DFT results

OH-terminated SiO$_2$(101) (α-cristobalite, single silanols, 4.9 OH nm⁻²), etch step (*O)3Si(OH) + H2O(g) + NH3(g) → (*O)2Si(OH)2 + *OH + NH3(g) (H2O breaking the Si-O back bond, with NH3 as the proton's relay), 1.63 nm² supercell; r2SCAN+rVV10 (remark: not checked against measurements); total binding energy of the two coadsorbed reactants relative to the free molecules and surface (negative if bound): -1.36 eV; E$_{rxn}$ (non-interacting products minus non-interacting reactants): 0.11 eV; ΔE$_r$ for the most favorable site identified (isolated reactants → isolated products): -0.16 eV; energy of the adsorbed products relative to the separated reactants: -0.60 eV
mono-H-terminated Si(111), one H per top-layer Si, etch step (*Si)SiBr3 + HF(g) + H2O(g) → *SiH + H2O(g) + SiBr3F(g) (HF breaking the last Si-Si back bond, with H2O as the proton's relay), surface unit cell of 1.15 nm²; rev-vdW-DF2//r2SCAN+rVV10 (remark: not checked against measurements); total binding energy of the two co-adsorbed molecules before reaction (negative if bound): -0.72 eV; energy of the separated products relative to the separated reactants: -0.78 eV; reaction energy before product desorption, relative to the separated reactants: -1.21 eV; energy to desorb both gaseous products: 0.42 eV
surface-chlorinated α-Al$_2$O$_3$(0001) with terminal Cl and bridging OH coverages of 5.1 and 5.1 nm⁻², respectively, etch step *AlCl + *O + HF(g) + H2O(g) → *AlCl-F + *O-H + H2O(g) (HF splitting its H-F bond over AlCl and O, with H2O as the proton's relay), 1.37 nm² supercell; r2SCAN+rVV10 (remark: not checked against measurements); total binding energy of the two coadsorbed reactants relative to the free molecules and surface (negative if bound): -1.38 eV; E$_{rxn}$ (non-interacting products minus non-interacting reactants): -0.63 eV; energy of the adsorbed products relative to the separated reactants: -1.73 eV; E$_{des}$ of the gaseous product: 1.10 eV
(110) surface of germanium with every outermost atom terminated by a single hydrogen atom, etch step (*Ge)(*GeH)2GeH + H2O(g) + H2O(g) → (*Ge)(*GeH)GeH(OH) + *GeH2 + H2O(g) (H2O breaking the Ge-Ge chain bond, with a second H2O as the proton's relay), 1.36 nm² supercell; RPBE//r2SCAN+rVV10 (remark: not checked against measurements); total binding energy of the two coadsorbed reactants relative to the free molecules and surface (negative if bound): -0.08 eV; E$_{rxn}$ (non-interacting products minus non-interacting reactants): 1.47 eV; energy of the adsorbed products relative to the separated reactants: 1.38 eV; E$_{des}$ of the gaseous product: 0.09 eV
β-Si3N4(0001) with 6.0 NH2 and 6.0 NH per nm², reaction N-HfCl3* + NH3 + NH3 → N-HfCl2(NH2)* + NH3·HCl (co-reactant's ligand exchange; following N-H* + HfCl4 → N-HfCl3* + HCl; the grafted Hf is bonded to one N and three NH2 of the surface), 1.50 nm² cell; RPBE//r2SCAN+rVV10 (remark: not checked against measurements); adsorption energy of both molecules together, before reaction, negative if bound: -0.31 eV; reaction energy ΔE, separated reactants → adsorbed products (before desorption): 0.29 eV
amorphous Si2N2O with 1.7 NH2, 3.4 OH and 3.4 NH per nm², etch step (*NH)2(*O)SiF + HF(g) + NH3(g) → (*NH)(*O)SiF2 + *NH2 + NH3(g) (HF breaking the Si-N back bond, with NH3 as the proton's relay), at the Si that starts bonded to F at 1.59, O at 1.64, N at 1.69 and N at 1.71 Å, whose 1.71 Å bond breaks, 1.18 nm² cell; r2SCAN+rVV10 (remark: not checked against measurements; one patch of a glass that a learned potential made; one site of one small amorphous model; the surface is metastable, as it has a lower form); total binding energy of the two coadsorbed reactants relative to the free molecules and surface (negative if bound): -1.31 eV
GaAs(110), with one OH on each top Ga and one H on each top As, etch step *Ga + *OH + HF(g) + H2O(g) → *Ga-F + H2O(g) + H2O(g) (HF turning OH into H2O, with H2O as the proton's relay), 1.35 nm² cell; rev-vdW-DF2//r2SCAN+rVV10 (remark: not checked against measurements; the surface is metastable, as it has a lower form); total binding energy of the two co-adsorbed molecules before reaction (negative if bound): -1.31 eV; energy of the separated products relative to the separated reactants: -0.20 eV; E$_{rxn}$ at the best site found, isolated reactants to isolated products: -0.38 eV; reaction energy before product desorption, relative to the separated reactants: -1.51 eV
Si$_{0.5}$Ge$_{0.5}$(100)-(2×1) with its dimer atoms each bearing one H, etch step (*Si)SiF3 + HF(g) + H2O(g) → *SiH + H2O(g) + SiF4(g) (HF breaking the last Si-Si back bond, with H2O as the proton's relay; once the site has reacted with 2 HF), Si site with initial bonds d(Si–F) = 1.58, 1.59 and 1.59 Å, d(Si–Si) = 2.33 Å, A$_{cell}$ = 1.22 nm²; HSE06-D3(BJ)//r2SCAN+rVV10 (remark: not checked against measurements; one random arrangement of the alloy); total binding energy of the two co-adsorbed molecules before reaction (negative if bound): -0.71 eV; energy of the separated products relative to the separated reactants: -1.32 eV; reaction energy before product desorption, relative to the separated reactants: -1.84 eV; energy to desorb both gaseous products: 0.52 eV